Calculated properties

Zr2InN (space group P63/mmc); r²SCAN+rVV10; volume per atom: 17.3 Å3/atom